reaction MoCp(CO)2(NO)(g) + 11/3 O3(g) → Mo(s) + 7 CO2(g) + 5/2 H2(g) + 1/2 N2(g) / r2SCAN+rVV10//rev-vdW-DF2 (remark: this method missed its lab check, putting depositions too far uphill) / reaction energy (electronic) -30.11 eV / thermodynamic driving force as ΔG of reaction at 200 °C, each gas at 1 bar -33.49 eV / thermodynamic driving force as ΔG of reaction at 300 °C, each gas at 1 bar -34.14 eV / thermodynamic driving force as ΔG of reaction at 400 °C, each gas at 1 bar -34.78 eV
reaction Ru(CH2CHCH2)2(cod)(g) + 14 O2(g) → Ru(s) + 14 CO2(g) + 11 H2(g), cod: 1,5-cyclooctadiene / RPBE//rev-vdW-DF2 (remark: this method missed its lab check, putting depositions too far uphill) / reaction energy (electronic) -54.96 eV / thermodynamic driving force as ΔG of reaction at 200 °C, each gas at 1 bar -62.43 eV / thermodynamic driving force as ΔG of reaction at 300 °C, each gas at 1 bar -63.63 eV / thermodynamic driving force as ΔG of reaction at 400 °C, each gas at 1 bar -64.88 eV
the reaction Rh(Me-amd)(CO)2(g) + 5/4 O2(g) → Rh(s) + 2 HCN(g) + 3 CO(g) + CH4(g) + 3/2 H2O(g), Me-amd: N,N'-dimethylacetamidinate / rev-vdW-DF2 (remark: this method missed its lab check, putting depositions too far uphill) / reaction energy (electronic) -0.54 eV / thermodynamic driving force as ΔG of reaction at 200 °C, each gas at 1 bar -4.59 eV / thermodynamic driving force as ΔG of reaction at 300 °C, each gas at 1 bar -5.35 eV / thermodynamic driving force as ΔG of reaction at 400 °C, each gas at 1 bar -6.10 eV